Computed values

With r2SCAN+rVV10 with HSE06 band edges, we obtain for t-ZrO2(100) on an orthorhombic ScAlO3(001) substrate a valence offset (film less substrate) of -0.338 eV and a conduction offset (film less substrate) of -1.18 eV.
Calculations on monoclinic ScTaO4(110) on a cubic MgSe2(110) substrate with r2SCAN+rVV10 with HSE06 band edges yield a valence offset (film less substrate) of -2.45 eV and a conduction offset (film less substrate) of 0.678 eV.